Computed values

We ran PBEsol on Lu substituting for Cd in stannite Cu2CdSnS4 (I-42m) (1 in 4) and found that its calculated largest gap near EF is 0.290 eV and its calculated energy gap between occupied and unoccupied states is 0.000 eV. Experimentally, undoped Cu2CdSnS4 (tetragonal, I-42m) has a band gap of 1.39 eV.
We ran PBEsol+DMFT on a substitutional Rh impurity at the Si site in CaF2-type nickel disilicide (1 in 32) and found that its maximum dynamically screened moment of a d shell in the paramagnetic state is 0.033 μ_B and its largest instantaneous d-shell magnetic moment is 1.116 μ_B.
When the hafnium tin germanide Hf6Sn2Ge (P-62m, No. 189) is calculated with HSE06, the near-Fermi-level density of states (DOS, window half-width ≈ 0.2 eV) is 0.280 states/eV per atom.
When a (010)-oriented surface of tantalum niobium phosphide Ta2NbP (Cmcm, No. 63) (9.6 Å film) is calculated with r²SCAN, the specific surface energy is 2.7 J/m2.
We ran PBEsol on a (100)-oriented surface of lanthanum iron silicide LaFeSi3 (I4mm, No. 107) (4.1 Å film) and found that its net magnetic moment μ is 0.4 μB/atom.
We ran HSE06 on the niobium iridium palladium silicide Nb2IrPdSi2 (Pmc21, No. 26) (remark: doubtful: it includes the strain energy of another functional's geometry) and found that its enthalpy of formation is -0.9 eV per atom.
We ran r2SCAN+rVV10 on a (001)-oriented surface of yttrium iron carbide Y2FeC2 (C2/m, No. 12) (11.3 Å film) and found that its work function Φ is 2.4 eV.
We ran optB88-vdW on Zn5CdS5Se (Cm, No. 8) and found that its calculated largest gap near EF is 1.306 eV and its calculated energy gap between occupied and unoccupied states is 1.306 eV.